tetragonal MoNb2O3 in P4/mmm
functional: DFT (r2SCAN)
V/N: 12.2 Å³/atom

B2 AuMg
functional: DFT (r2SCAN)
width of the photon-energy range with indefinite permittivity: 0.00 eV
C*: 0.00
L* value: 95
color coordinate a*: 0.00
b* value: 0.00
lowest principal plasma energy: 9.00 eV

orthorhombic CoGe2La in Cmcm
functional: DFT (r2SCAN)
E_form: -0.66 eV per atom

SrCa7Pd2 in Fm-3m
functional: a learned potential, on slabs that it relaxed and DFT didn't
area-weighted surface energy of the Wulff shape (MLIP-relaxed slabs, no DFT relaxation): 0.59 J m⁻²
surface area share of the dominant form in the equilibrium morphology (slabs relaxed by ML potential, not DFT): 50 %
equilibrium crystal shape (ECS) flatness (slabs relaxed by ML potential, not DFT): 1
Wulff shape elongation (MLIP-relaxed slabs, no DFT relaxation): 1
equilibrium morphology sphericity (slabs optimised by ML potential, not by DFT): 0.95

trigonal As2O6Pb in P-31m
functional: DD-RSH-CAM with spin-orbit coupling
computed Eg^dir − Eg (DD-RSH-CAM): 0.36 eV

xenotime O4PY, temperature: 600
functional: DFT (r2SCAN)
κL along the highest-κ direction at 600 K (r2SCAN, BTE): 10.65 W/(m K)
smallest eigenvalue of the κL tensor at 600 K (r2SCAN-BTE): 7.10 W/(m K)
anisotropy factor κ_lat(max)/κ_lat(min) at T = 600 K from the BTE with the r2SCAN meta-GGA: 1.50
isotopically pure average lattice thermal conductivity at 600 K (r2SCAN, BTE): 8.29 W/(m K)
mean phonon Γ/ω at 600 K (r2SCAN BTE): 1.9 %
off-diagonal share of the lattice thermal conductivity at 600 K from r2SCAN Boltzmann transport: 6 %

ZnZr2N3 in R3m
functional: r²SCAN+rVV10
E_form: -1.42 eV per atom

orthorhombic Cl2CsCu in Cmcm
functional: r²SCAN+rVV10
net magnetization: 0.00 μ_B/atom